Simulation summary

With r2SCAN+rVV10, we obtain for Sb(01-15) (R-3m) deposited on Sr2Si(001) (Pnma) (remark: this method failed a lab check: work of separation) a work of interfacial separation of 0.97 J/m2. Calculations on Al2O3 with a crystalline HfWC2 overlayer, with 2 O/nm² at the interface with r2SCAN with HSE06 band edges (remark: a learned potential made the glass; doubtful) yield an EF − Ev at the interface of 3.444 eV. With r2SCAN+rVV10, we obtain for Ir3Ge7(110) (Im-3m) deposited on Mg(0001) (P6_3/mmc) a work of interfacial separation of 2.20 J/m2, a shortest nearest-neighbour distance across the interface of 2.56 angstrom and a work function difference (Ir3Ge7 minus Mg) of 0.96 eV. Calculations on the single-layer SnSe/Ru(11-20) interface with r2SCAN+rVV10 with HSE06 band edges (remark: the sheet didn't stay whole; this method failed a lab check: a barrier's change between two contacts, against spectra) yield an Ec − EF at the interface of 0.50 eV and an EF − Ev at the interface of 1.045 eV.